First-principles data

| formula | symmetry | case | functional | remark | result |
|---|---|---|---|---|---|
| cubic gallium monoarsenide | - | tin substituting for arsenic (SnAs), charge 0, spin 1/2, about C1 symmetry, nucleus: As with 4 Ga at 2.43 to 2.46 Å, 4.09 Å from the atom with the most spin | HSE06 hybrid DFT | probably depends on the cell's size; sensitive to the k-mesh; the isotropic part lacks core polarization; in a test radical the isotropic part was over 25% off the all-electron value | principal ⁷⁵As hyperfine value (smallest in size) -6.28 MHz; principal ⁷⁵As hyperfine value (middle in size) -9.00 MHz; principal ⁷⁵As hyperfine value (largest in size) 27.6 MHz |
| zinc-blende GaSb | F-43m | Si on Sb's site next to Te on Sb's site, charge 0, Cs symmetry, local vibrational mode: the 2nd highest of 3 | r2SCAN meta-GGA | - | isotope shift of the harmonic wavenumber (³⁰Si in place of ²⁸Si at the defect's Si) -9.7 cm-1 |
| β-gallium sesquioxide | - | nitrogen–vacancy defect pair (NO–VO), 4-fold Ga-coordinated O site (mean distance 2.01 Å) and 3-fold Ga-coordinated O site (mean distance 1.87 Å), total magnetic moment 1 μB for q = 0 and 0 μB for q = -1, metastable configuration for q = 0 | r2SCAN meta-GGA | one charge is never the lowest (negative U); the host also self-traps holes; such energies were too low in their lab check | vertical emission energy if radiative (hole capture at charge -1) 0.41 eV; vertical photoionization energy (hole release from charge 0) 2.69 eV |
| tungsten silicide | #139 | P_i diffusion, P replacing Si by kick-out, maximum-energy transition state for migration along [001], coordination of P: 2 Si + 2 W | r2SCAN meta-GGA | - | shortest P-Si distance 2.10 Å; shortest P-W distance 2.20 Å; distance of P from the nearest ideal Si site 1.48 Å; length of P's hop 1.43 Å |
| the reaction Si3H8* → SiH3SiH2SiH2* + H* on Si-terminated IrSi(011) (axes b < a < c) precovered with 7.6 Si per nm² | - | 1.57 nm² cell | harmonic transition-state theory on r²SCAN+rVV10//rev-vdW-DF2 | the same calculation in rev-vdW-DF2 missed its lab check on clean surfaces' barriers | log10 of the forward rate constant in s⁻¹ (200 °C) 8.5; log10 of the forward rate constant in s⁻¹ (300 °C) 9.1; log10 of the forward rate constant in s⁻¹ (400 °C) 9.5; log10 of the backward rate constant in s⁻¹ (300 °C, per site at unit coverages) -1.0; log10 of the reaction probability per collision from the gas (300 °C) -2.7 |
| rutile tin(IV) oxide | - | indium–niobium defect pair (InSn–NbSn), most favourable atomic arrangement for each defect charge | DD-r²SCAN | not checked against measurements | transition level above valence band (+1/0) 0.86 eV; pressure coefficient of the transition level's height above the valence band (+1/0) -7 meV/GPa; pressure coefficient of the transition level's depth below the conduction band (+1/0) 60 meV/GPa |
| rock-salt AlN with 6.25% of the cations replaced by Mg and 2.08% of the N atoms removed for charge neutrality | - | fully relaxed, single Al45Mg3N47 SQS | r2SCAN meta-GGA | the same calculation in r2SCAN+rVV10 missed its lab check | energy relative to the wurtzite phase 268.8 meV per formula unit |
| amorphous Ga-Zn oxide (Ga:Zn = 5:1) | - | Zn atom (neighbours O at 1.95, 1.97, 1.98 and 2.00 Å; nearest metal Ga at 3.16 Å), defect-free, quenched sample 8 | r2SCAN meta-GGA | not checked against measurements; a learned potential made the glass | initial-state Zn 1s binding-energy shift (relative to its element's mean in the defect-free film) -0.09 eV |
| an O vacancy near the interface of SiO2 on Si0.75Ge0.25(001) strained to Si | - | 2.0 Å into the amorphous SiO2 from interface 1, total charge 0, reaction: Si-Si + NH3 → Si-NH2 + H-Si | r²SCAN+rVV10 | one path at one site in one model; an end point may not be fully relaxed; may include a change elsewhere in the stack; more than one step, with one saddle converged; the path dips below its end; not checked against measurements | reverse barrier 1.03 eV |
| six-coordinate site of α-AlF3(01-12) | - | reaction Al* + 3 F* + 2 HCOOH(g) → Al vacancy + AlF(HCOO)2(g) + 2 HF(g) at a top Al atom (originally bonded to 6 F), surface unit cell of 1.92 nm² | HSE06-D3(BJ)//r²SCAN+rVV10 | r2SCAN+rVV10 missed its lab check on which materials etch | overall reaction energy per atom removed 5.08 eV |
| interstitial H in amorphous Sn-Zn oxide (Sn:Zn = 1:1) | - | 155-atom sample no. 6 | HISS + transition-state theory with r²SCAN prefactors | a learned potential made the glass; the activation energy is too high, to judge by measurements on In-Ga-Zn oxides | activation energy of the defect's diffusivity (charge +1, 100 to 400 °C) 1.24 eV; log10 of the diffusivity's Arrhenius prefactor in cm²/s (charge +1, 100 to 400 °C) -1.1 |
| pristine Pt(111) | - | ordered monolayer of the thiol C11H24OS (R-SH → RS* + ½ H2, R = 11-hydroxyundecyl), coverage 3.75 molecules nm⁻², 1 per surface cell | rev-vdW-DF2 | not checked against measurements | reaction energy per molecule (from the uncoated surface and the gas, negative if favourable) -2.56 eV; reaction energy per area (from the uncoated surface and the gas, negative if favourable) -9.6 eV/nm²; work function of the uncoated surface 5.97 eV |
| HfZrO4 | Pc | Ga on Hf's site next to Sc on Hf's site, polar orthorhombic phase, Hf and Zr in alternate (001) planes, charge -1, spin 1/2, about C1 symmetry, nucleus: Hf with 7 O at 2.03 to 2.31 Å, 4.7 Å from the atom with the most spin | DD-PBE0 on HSE06 geometries | this charge is never the stable one | net spin on the atom (in its Voronoi cell) 0.001 electrons |
| aqueous oxidation of the Si-Si bond of Si(OH)3-SiH2CH3 (a cluster model of carbon-doped silicon) by H2O2 | - | 3 additional explicit water molecules, 1 M etchant, stepwise oxidation | PBE0-D3(BJ)/SMD//B3LYP-D4 | this method missed its lab check | Gibbs energy of the reactant complex relative to the separated reactants (25 °C) 18.8 kJ/mol; Gibbs energy of the first transition state relative to the separated reactants (Si-O forms and 3 H transfers, 25 °C) 83.1 kJ/mol; Gibbs energy of the intermediate relative to the separated reactants (adduct, 25 °C) 61.6 kJ/mol; Gibbs energy of the second transition state relative to the separated reactants (Si-O forms, Si-Si breaks, O-O breaks and H transfer, 25 °C) 91.0 kJ/mol; Gibbs energy of the product complex relative to the separated reactants (25 °C) -528.0 kJ/mol |
| α-Al2O3 (surface orientation (0001), no adsorbates) | - | ordered monolayer of the carboxylic acid C7HF5O2 (R-COOH → RCOO* + H*, R = pentafluorophenyl, H* on a surface anion), coverage 2.56 molecules nm⁻², 1 per surface cell | BEEF-vdW on rev-vdW-DF2 geometries | this kind of calculation missed its lab check; such changes were mostly too negative | change in work function on coating (the step in the vacuum level, with no band bending) 0.19 eV |
| elemental rhodium | #225 | (111) cleavage with Fe replacing Rh atoms at the fracture plane, 4.0 Fe atoms/nm² (1 per 4 primitive surface cells), charge-neutral supercell, cleaved between atomic layers 2.19 Å apart | r2SCAN meta-GGA | r2SCAN probably overstates the clean faces' magnetism | rigid separation energy (rigidly separated, far apart) 4.606 J/m² |
| MgZnO2:Ce (space group Pmc2₁) with Ce substituting 6.25% of Mg, [Ce_Mg] = 1.3×10²¹ cm⁻³ | - | ordered alloy, periodically repeated neutral dopants, lattice constants fixed at the undoped r2SCAN values, no SOC | r2SCAN meta-GGA | not checked against measurements; dopant states pin the Fermi level, so the carrier count is an estimate | Fermi level above the conduction band edge 0.970 eV |
| tungsten hemicarbide | #162 | Na solute, element-rich limits at μi = μi(pure element) or where a vacancy formation energy reaches zero, other compounds neglected | r2SCAN meta-GGA | this method missed its lab check | equilibrium activation energy of diffusion by W vacancies, from its most stable site (W-rich) 4.58 eV; equilibrium activation energy of diffusion by W vacancies, from its most stable site (C-rich) 4.54 eV |
| a-InGaZnO (In:Ga:Zn = 2:1:3) | - | metal with a share of the trapped electrons at an O vacancy holding one H (charge -1; with two electrons trapped on metals) | LAK on r²SCAN geometries | such values missed their lab check, which had only other elements; a learned potential made the glass; most sites may ionize in a larger cell; some sites aren't minima in HSE06; some sites include a lasting rearrangement of the glass; most sites are probably less stable than at charge +1 | size of the quadrupole coupling C_Q of ¹¹⁵In (mean over 27 sites where that is In) 324 MHz; size of the quadrupole coupling C_Q of ¹¹⁵In (lowest of 27 sites where that is In) 165 MHz; size of the quadrupole coupling C_Q of ¹¹⁵In (highest of 27 sites where that is In) 571 MHz; scatter (1σ) of the size of the quadrupole coupling C_Q of ¹¹⁵In (over 27 sites where that is In) 105 MHz; size of the quadrupole coupling C_Q of ¹¹⁵In (mean over the 4 sites where it's bonded to 3 O) 335 MHz; size of the quadrupole coupling C_Q of ¹¹⁵In (mean over the 16 sites where it's bonded to 4 O) 320 MHz |
| conversion of [Cd(SO4)(H2O)5] to [Cd(SO4)(OH)(H2O)3]⁻ in water by H⁺ dissociation coupled with H2O elimination | - | ligand, in any protonation state: sulfate | ωB97M-V/SMD//B3LYP-D4 with 12 explicit outer waters | this method missed its lab check; the method's mean absolute error on like measurements is 1.6 log units | pKa at 25 °C 12.3; standard Gibbs energy of reaction at 25 °C 70.1 kJ/mol |
| interstitial O atom in the vicinity of the a-HfO2/a-InGa3Zn2O8 interface | - | depth 0.1 Å in amorphous HfO2 measured from interface 2, bonds to 1 In and 2 O in the +2 charge state and to 2 Ga, 1 In and 1 Zn in the -2 state | HSE06 hybrid DFT | one site in one model; the defect moves or rebonds away from this site; its depth differs with its charge; this method missed its lab check; includes rebonding | vertical level above valence band of amorphous InGa3Zn2O8 (charge +1 to 0) 3.12 eV; relaxation energy after the vertical transition (charge +1 to 0) 2.02 eV; mass-weighted displacement ΔQ between the charge states (+1/0) 22.0 amu^½ Å |
| Si-N bond scission by aqueous HF in Si(NH2)3-NH2 (a model cluster for Si3N4) | - | extra explicit waters: 2, etchant: 1 M, mechanism: associative | LC-ωPBE-D3(BJ)/SMD//B3LYP-D4 | this method missed its lab check; the change with temperature is unreliable; ωB97M-V's Si-N barriers are far below those from measured etch rates | log10 of the Eyring rate per bond in s⁻¹ (80 °C, 1 mol/L of etchant) 10.0 |
| Al2SbAs | #115 | tantalum interstitial (Ta_i), ordered alloy | r²SCAN+rVV10 with HSE06 band edges | a lower state may be missing | zero phonon line (hole capture at charge +1) 0.77 eV; relaxation energy (hole capture at charge +1) 0.14 eV; mean phonon energy (hole capture at charge +1) 34 meV; lower bound on the Huang Rhys factor (hole capture at charge +1) 4.1; classical barrier to nonradiative capture (hole capture at charge +1) 0.70 eV; emission width at 300 K (hole capture at charge +1) 0.21 eV |
| amorphous In-Ga-Zn oxide (In:Ga:Zn = 1:4:1) | - | O atom (bonded to 1 In and 2 Ga; 3.48 Å from the defect) at an O vacancy (charge +2; the missing O was bonded to 2 Ga and 1 Zn; nearest metals Ga at 2.0 Å, Ga at 2.3 Å, Ga at 2.6 Å, Zn at 2.7 Å and In at 3.4 Å) | r2SCAN meta-GGA | such values missed their lab check; a learned potential made the glass; includes a lasting rearrangement of the glass | quadrupole coupling C_Q of ¹⁷O 5.48 MHz; field-gradient asymmetry η 0.08 |
| zinc-blende gallium monophosphide | #216 | silicon substituting for phosphorus (SiP), charge 0, spin 1/2, about Cs symmetry, nucleus: Ga with 3 P at 2.34 to 2.36 Å and 1 Si at 2.45 Å, 2.45 Å from the atom with the most spin | DD-PBE0 on HSE06 geometries | probably depends on the cell's size; sensitive to the k-mesh; the isotropic part lacks core polarization | isotropic ⁶⁹Ga hyperfine coupling a 26.6 MHz; axial ⁶⁹Ga hyperfine coupling b (A∥ = a + 2b) 30.5 MHz |
| am-In2O3 | - | In atom (with a share of the trapped electrons; neighbours O at 2.12, 2.19, 2.26, 2.36 and 2.52 Å; nearest metal In at 3.26 Å; 2.86 Å from the defect) at interstitial H (charge -1; as a hydroxyl; nearest metals In at 2.5 Å, In at 2.7 Å, In at 2.9 Å, In at 2.9 Å and In at 3.1 Å) | r2SCAN meta-GGA | a learned potential made the glass; the structure isn't a minimum in HSE06; it may ionize in a larger cell; metals trap two of the electrons, and in HSE06 such forms are almost never as stable as charge +1 | gain of s electrons in the atom's sphere (relative to the same atom without the defect) 0.08 |
| InGaZnO4 (R3m) with Y on 11.1% of the In sites (1.4×10²¹ cm⁻³) | - | crystal with Ga and Zn in separate layers, periodic array of neutral dopants, at the undoped r2SCAN lattice, no spin-orbit coupling | TASK on r²SCAN geometries | not checked against measurements | band velocity relative to the undoped band's (corrected for the array's band folding, conduction band, at the level that one electron per dopant would reach) 1; spectral weight kept by the unfolded band (conduction band, at the level that one electron per dopant would reach) 96 %; share of the band on Y (conduction band, at the level that one electron per dopant would reach) 0.6 %; share of the band on the replaced atom before doping (conduction band, at the level that one electron per dopant would reach) 2.8 % |
| amorphous In-Zn oxide (In:Zn = 1:3) | - | O atom (neighbours In at 2.03 Å (which has 6 O), In at 2.07 Å (5 O), In at 2.10 Å (6 O)), defect-free, quenched sample 7, 1 eV broadening, energy scale calibrated to ZnO's measured peak | LAK with a full core hole on r²SCAN geometries | such values missed their lab check; a learned potential made the glass | onset of the O K-edge absorption (where the cross-section reaches 0.25 Mb) 531.41 eV; centroid of the O K-edge absorption (over 528 to 548 eV) 538.53 eV; peak energy of the O K-edge absorption (1st of 4 peaks) 533.9 eV; peak energy of the O K-edge absorption (2nd of 4 peaks) 538.6 eV; peak energy of the O K-edge absorption (3rd of 4 peaks) 543.0 eV; peak energy of the O K-edge absorption (4th of 4 peaks) 546.4 eV |
| elemental silicon | #227 | La interstitial at the perfect 60° dislocation, Burgers vector 1/2⟨110⟩, line along ⟨110⟩, glide plane (111), core structure: glide set, with a 5/7 ring and its core atoms paired along the line, one defect per 15.4 Å of line | HSE06 on r²SCAN geometries | the same calculation in r2SCAN missed its lab check | binding energy to the dislocation (positive if they attract, charge +1) 4.17 eV |
| reaction AlH3(N(CH3)3)* → AlH3* + N(CH3)3* on Al-terminated RuAl(100) precovered with 2.5 Me-amd per nm² | - | 1.61 nm² cell, Me-amd: N,N'-dimethylacetamidinate | harmonic transition-state theory on rev-vdW-DF2 | this method missed its lab check on clean surfaces' barriers; only an estimate, as no saddle converged; may be too fast, as any rise to the separated fragments isn't counted | log10 of the forward rate constant in s⁻¹ (200 °C) 9.8; log10 of the forward rate constant in s⁻¹ (300 °C) 10.5; log10 of the forward rate constant in s⁻¹ (400 °C) 11.0 |
| amorphous In-Zn oxide (In:Zn = 1:5) | - | 10 non-hydroxyl O atoms (those within 4 Å of the defect) at interstitial H (charge -1; as a hydroxyl; nearest metals Zn at 2.4 Å, Zn at 2.4 Å, Zn at 2.4 Å, Zn at 2.6 Å and Zn at 2.7 Å) | r2SCAN meta-GGA | not checked against measurements; a learned potential made the glass; metals trap two of the electrons, and in HSE06 such forms are almost never as stable as charge +1; includes a lasting rearrangement of the glass; without the cell's charged background, about 0.2 eV higher per unit of positive charge | mean initial-state O 1s binding-energy shift (relative to the same atoms without the defect) 0.02 eV |
| free-standing phosphorene monolayer with Pt at one P site | - | - | HSE06 hybrid DFT | the same atoms are lower as another defect; such sites, shapes and spins missed their lab check | net spin moment (charge +1) 0.0 μB; distance from the Pt atom to its nearest neighbour, P (charge +1) 2.33 Å; Bader charge of the Pt atom (charge +1) -0.23 e; net spin moment (charge 0) 1 μB; distance from the Pt atom to its nearest neighbour, P (charge 0) 2.31 Å; Bader charge of the Pt atom (charge 0) -0.28 e |